{"formula": "trigonal Hf2ZrS2Se4", "sg": "P3m1", "case": "arsenic substitutional on selenium (site 3 of 4), 1 in 16", "xc": "LDA", "remark": "doubtful: it includes the strain energy of another functional's geometry", "ΔE_sub [eV]": 1.90}
{"formula": "Mg2SSe", "sg": "P-4m2", "case": "I substituting for Se, 1 in 8", "xc": "PBE+D3(BJ)", "remark": "doubtful: it includes the strain energy of another functional's geometry", "ΔE_sub [eV]": 1.93}
{"formula": "W3Se5S", "case": "bromine substitutional on selenium (site 2 of 3) in a sheet, 1 in 20", "xc": "PBEsol", "remark": "doubtful", "ΔE_sub [eV]": 1.54}
{"formula": "rhombohedral Al4P3As", "sg": "R3m", "case": "tellurium substitutional on phosphorus (site 2 of 3), 1 in 12", "xc": "PBE+D4", "remark": "doubtful: it includes the strain energy of another functional's geometry", "ΔE_sub [eV]": 1.41}
{"formula": "Ag3Ga", "sg": "Pm-3m", "case": "Si substituting for Ga, 1 in 8", "xc": "MACE-MPA-0 (machine-learned potential)", "ΔE_sub [eV]": 0.85}
{"formula": "monoclinic WMoSSe3", "sg": "Cm", "case": "phosphorus substitutional on sulfur (next to 1 Mo and 2 W), 1 in 4", "xc": "PBE+D3(BJ)", "ΔE_sub [eV]": 1.66}
{"formula": "orthorhombic Sr2Ni2SiGe", "sg": "Pmm2", "case": "gallium substitutional on germanium, 1 in 4", "xc": "PET-OMat-S (machine-learned potential)", "ΔE_sub [eV]": 0.47}
{"formula": "orthorhombic W3GeSi5", "sg": "Fmm2", "case": "molybdenum substitutional on tungsten (next to 1 Ge and 9 Si), 1 in 9", "xc": "PBE", "remark": "doubtful: it includes the strain energy of another functional's geometry", "ΔE_sub [eV]": -0.49}
{"formula": "trigonal Ge3Si", "sg": "P3m1", "case": "phosphorus substitutional on germanium (site 5 of 9), 1 in 27", "xc": "PBEsol", "ΔE_sub [eV]": 0.32}
{"formula": "monoclinic W3S5Se", "sg": "Cm", "case": "tantalum substitutional on tungsten (next to 5 S and 1 Se), 1 in 9", "xc": "LDA", "remark": "doubtful: it includes the strain energy of another functional's geometry", "ΔE_sub [eV]": -0.76}
{"formula": "trigonal MgCdPI", "sg": "P3m1", "case": "sulfur substitutional on phosphorus, under -1% of biaxial strain in the (0001) plane (on the ordered crystal's own axes), 1 in 9", "xc": "MACE-MPA-0 (machine-learned potential)", "ΔE_sub [eV]": -1.33}
{"formula": "trigonal InGaN2", "sg": "P3m1", "case": "zinc substitutional on indium, 1 in 9", "xc": "PET-OMat-S (machine-learned potential)", "ΔE_sub [eV]": 0.39}
{"formula": "trigonal HfMoC", "sg": "P3m1", "case": "oxygen substitutional on carbon, 1 in 9", "xc": "PBE", "ΔE_sub [eV]": -2.21}
{"formula": "tetragonal CoNiSi4", "sg": "P4/mmm", "case": "manganese substitutional on cobalt, 1 in 4", "xc": "PBEsol", "ΔE_sub [eV]": 1.11}
{"formula": "TiSnO4", "sg": "I-4m2", "case": "In substituting for Sn, 1 in 5", "xc": "SevenNet-l3i5 (machine-learned potential)", "ΔE_sub [eV]": 1.19}
{"formula": "Ga3AlP4", "sg": "P-4m2", "case": "C substituting for P (next to 4 Ga), 1 in 16", "xc": "PET-OMat-S (machine-learned potential)", "ΔE_sub [eV]": 2.52}